Within PBEsol, ordered CuIn0.5Ga0.5S2 (I-4) (+1.5% strain along the [110] axis, no transverse cell relaxation) is found to have an energy difference ΔE with respect to the unstrained lattice of 1.761 meV/atom and a uniaxial normal stress (compression negative) of 1.915 GPa.